| compound | symmetry | theory | reaction energy for F2 evolution [eV per molecule] | weight fraction released as F2 in the first step [%] |
|---|---|---|---|---|
| TiPdF8 | Imm2, No. 44 | r2SCAN | 1.76 | 6.2 |
| RbFeF4 | Pbcm | r²SCAN+U | 6.16 | 4.4 |
| CoNa2F6 | P42/mnm, No. 136 | r²SCAN+U | 1.26 | 8.7 |
| TiAgRbF6 | P312, No. 149 | r2SCAN | 4.70 | 2.7 |
| SrNiF6 | R-3m | r2SCAN | 2.28 | 7.3 |
| PdBaF6 | R-3m, No. 166 | r2SCAN | 3.99 | 10.6 |
| VKCs2F6 | Fm-3m, No. 225 | r²SCAN+U | 9.77 | 12.1 |
| BiCaF7 | Pmmn, No. 59 | r2SCAN | 1.61 | 9.9 |